DFT results

At the DFT-r2SCAN level, rhombohedral Co5Ni2Pd in R3m shows a cell length a of 2.531 Å, a lattice parameter c of 49.16 Å, a mass per unit volume of 9.470 g/cm^3 and a mean nearest-neighbour (NN) spacing of 2.473 Å.
According to AM05, hexagonal BFe6Ge2 in P-62m (remark: doubtful: it includes the strain energy of another functional's geometry) has a formation energy of -0.24 eV per atom.
According to PET-MAD-S 1.6 (machine-learned potential), monoclinic Ba2InSn in Cm (under uniaxial strain of -4.5% in the [100] direction) has a total energy per atom referenced to zero strain of 9.697 meV per atom and a uniaxial normal stress (compression negative) of -1.512 GPa.
At the SG4 level, rhombohedral BIn2N4Sc in R3m shows a mean atomic volume of 12.8 Å3/atom.